Simulation summary

At the LDA level, NaCl-type AlN with 8.33% Mg and 8.33% Ti substitution on the cation sublattice (fully relaxed, single Al₄₀Mg₄Ti₄N₄₈ SQS) (remark: the same calculation in r2SCAN+rVV10 missed its lab check) shows an energy relative to the wurtzite phase of 85.8 meV per formula unit.

According to PBEsol, Zn/Zr co-doped zinc-blende GaN (16.7% Zn and 16.7% Zr, as fractions of cation sites) (fully relaxed, single Ga₃₂Zn₈Zr₈N₄₈ SQS) (remark: not checked against measurements; sensitive to the k-mesh or electronic state) has an energy relative to the wurtzite phase of 11.5 meV per formula unit.

According to LDA, zb-GaN with 6.25% of the cations replaced by Be and 2.08% of the N sites left vacant for charge compensation (fully relaxed, single Ga₄₅Be₃N₄₇ SQS) (remark: not checked against measurements) has an energy relative to the wurtzite phase of -5.4 meV per formula unit.

According to r2SCAN, layered hexagonal (held flat) GaN with Gd on 4.17% of the cation sites (stress-free, one quasi-random Ga46Gd2N48 cell) (remark: not checked against measurements) has an energy relative to the wurtzite phase of 464.6 meV per formula unit.

At the r2SCAN level, zinc blende Al0.83Sc0.17N with In on 12.5% of the cation sites (stress-free, one quasi-random Al34Sc8In6N48 cell) (remark: not checked against measurements) shows an energy relative to the wurtzite phase of 64.4 meV per formula unit.

At the PBEsol level, zinc blende AlN with La on 25% of the cation sites (stress-free, one quasi-random Al36La12N48 cell) (remark: not checked against measurements) shows an energy relative to the wurtzite phase of -50.6 meV per formula unit.

At the r2SCAN level, Al₀.₇₅Sc₀.₂₅N in the flat-layer P6_3/mmc-type hexagonal structure (planarity imposed), 8.33% of cation sites occupied by Y (fully relaxed, single Al₃₂Sc₁₂Y₄N₄₈ SQS) (remark: not checked against measurements) shows an energy relative to the wurtzite phase of 132.9 meV per formula unit.

At the r2SCAN level, Ga₀.₇₅Sc₀.₂₅N in the flat-layer P6_3/mmc-type hexagonal structure (planarity imposed), 4.17% of cation sites occupied by B (fully relaxed, single Ga₃₄Sc₁₂B₂N₄₈ SQS) (remark: not checked against measurements) shows an energy relative to the wurtzite phase of 259.1 meV per formula unit.

According to HSE06 on r2SCAN+rVV10 geometries, Zr-doped layered hexagonal AlN with charge-compensating cation vacancies (Zr on 18.8%, vacancies on 6.25% of cation sites), layers held flat (fully relaxed, single Al₃₆Zr₉N₄₈ SQS) (remark: not checked against measurements) has an energy relative to the wurtzite phase of 98.8 meV per formula unit.

According to r2SCAN+rVV10, Al₀.₈₃Sc₀.₁₇N in the flat-layer P6_3/mmc-type hexagonal structure (planarity imposed), 12.5% of cation sites occupied by Gd (fully relaxed, single Al₃₄Sc₈Gd₆N₄₈ SQS) (remark: not checked against measurements) has an energy relative to the wurtzite phase of 163.4 meV per formula unit.

According to r2SCAN, Al₀.₇₅Sc₀.₂₅N in the flat-layer P6_3/mmc-type hexagonal structure (planarity imposed), 25% of cation sites occupied by Ga (fully relaxed, single Al₂₄Sc₁₂Ga₁₂N₄₈ SQS) (remark: not checked against measurements) has an energy relative to the wurtzite phase of 197.3 meV per formula unit.

According to LDA, Al₀.₆₇Sc₀.₃₃N in the NaCl (B1) structure containing 12.5% yttrium on the metal sites (fully relaxed, single Al₂₆Sc₁₆Y₆N₄₈ SQS) (remark: the same calculation in r2SCAN+rVV10 missed its lab check) has an energy relative to the wurtzite phase of 47.0 meV per formula unit.

According to r2SCAN+rVV10, rock-salt AlN with 6.25% of the cations replaced by Zn and 2.08% of the N atoms removed for charge neutrality (fully relaxed, single Al₄₅Zn₃N₄₇ SQS) (remark: this method missed its lab check) has an energy relative to the wurtzite phase of 285.5 meV per formula unit.

At the r2SCAN+rVV10 level, Al₀.₆₇Sc₀.₃₃N in the flat-layer P6_3/mmc-type hexagonal structure (planarity imposed), 12.5% of cation sites occupied by Gd (fully relaxed, single Al₂₆Sc₁₆Gd₆N₄₈ SQS) (remark: not checked against measurements) shows an energy relative to the wurtzite phase of 112.5 meV per formula unit.

According to LDA, ZnO in the NaCl (B1) structure containing 58.3% magnesium on the metal sites (fully relaxed, single Mg₂₈Zn₂₀O₄₈ SQS) (remark: the same calculation in r2SCAN+rVV10 missed its lab check) has an energy relative to the wurtzite phase of -75.2 meV per formula unit.

According to PBEsol, GaN in the flat-layer P6_3/mmc-type hexagonal structure (planarity imposed), 16.7% of cation sites occupied by Dy (fully relaxed, single Ga₄₀Dy₈N₄₈ SQS) (remark: not checked against measurements) has an energy relative to the wurtzite phase of 339.0 meV per formula unit.